Within GW (G0W0 from PBEsol), α-germanium monosulfide is found to have a calculated bandgap of 1.40 eV. Experiment gives it a band gap of 1.6 eV.
HfNbSiGeO8 (Cm) was studied in r2SCAN, where its density of states within about 0.4 eV of the Fermi energy equals 0.225 states/eV per atom.
Within PET-OMat-S (machine-learned potential), Pb4SSeTe2 (C2/m) (-0.75% uniaxial strain along [100]) is found to have an atomic volume of 31.8 A^3/atom.
rorisite (CaFCl) was studied in AM05, where its calculated bandgap equals 5.77 eV.
Within PET-OMAD-S (machine-learned potential), Hf4CN3 (C2/m) (C2/m-type order, 46% pairs of dissimilar atoms) is found to have an isotropic shear modulus μ (Hill approximation) of 167.1 GPa, a Hill Young's modulus EH of 412.4 GPa, a Poisson's ratio from the Hill-averaged bulk and shear moduli of 0.234, a vL (polycrystal) of 5.913 km/s, an aggregate shear-wave velocity VS of 3.485 km/s and a Debye characteristic temperature from elastic data of 508.1 K.
Within RPBE, TaWC2 (P4/mmm) ((001) biaxial strain, ε = -0.75%) is found to have a density of states within about 0.2 eV of the Fermi energy of 0.391 states/eV per atom and a mean Fermi velocity ⟨vF⟩ of 8.496 10⁵ m/s.
Within PBE+D3(BJ), WMo2VSe8 (P-6m2) (+0.5% biaxial strain in the (0001) plane) is found to have a total magnetic moment per atom of 0.07 μ_B/atom.
Ba3Ti2SnO9 (Cmmm) was studied in PBE, where its lowest ω_opt(Γ) (< 0 if imaginary) equals -275.6 1/cm.